Calculated properties

cubic MgO (space group Fm-3m, #225), complex of Li substituting for Mg and a Mg-site vacancy (Li_{Mg}–V_{Mg}), charge -1, spin 1, about C2v symmetry, nucleus: Mg with 6 O at 2.03 to 2.15 Å, 2.1 Å from the atom with the most spin, mean of 2 alike by DD-PBE0 on HSE06 geometries (remark: the isotropic part lacks core polarization) → isotropic HFCC of magnesium-25 1.24 MHz, axial component b of the ²⁵Mg hyperfine tensor (A_∥ = A_iso + 2b) -0.15 MHz